NiMnF6 (space group R-3), (11-20) slab, 9.9 Å film by DFT-r2SCAN → maximum local spin moment 2.829 Bohr magnetons
HfGe3O8 (space group P2/m), Si atom occupying a Ge lattice site (site 2 of 2), 1 in 12 by B1WC → computed widest band gap in the vicinity of the Fermi level 3.255 eV, computed E_LUMO − E_HOMO 3.255 eV
V3C (space group Pmmn) by PET-OMat-S (machine-learned potential) → ΔH_f -0.33 eV per atom
AgRh4La2As3 (space group C222), Pd atom occupying a Rh lattice site (site 2 of 3), 1 in 12 by DFT-PBEsol → substitutional energy 0.33 eV
TiMo2AlC2 (space group P63/mmc) by DFT-r2SCAN (remark: doubtful: the average over energy may be far from the value at the Fermi level itself, and can even change the other way) → D(E) averaged from about 0.4 eV below to about 0.4 eV above E_F 0.429 states/eV per atom
ZnNi2Co (space group R-3m) by DFT-PBEsol → unit cell dimension a 2.503 Å, unit-cell parameter c 24.20 Å, ρ_calc 9.173 g/cc, average nearest-neighbor distance 2.456 Å, shortest nearest-neighbor distance 2.440 Å
Zn2AlIr6Nb3Ca3 (space group F222) by DFT-HSE06 (remark: doubtful: it includes the strain energy of another functional's geometry) → mixing energy relative to CaNbIr2Al and CaNbIr2Zn in the I-4m2 structure -6.742 meV/atom
TaZr3S8 (space group R-3m), freestanding sheet, 1 layer by DFT-PBEsol → D(E) averaged from about 0.2 eV below to about 0.2 eV above E_F 0.399 states/eV per atom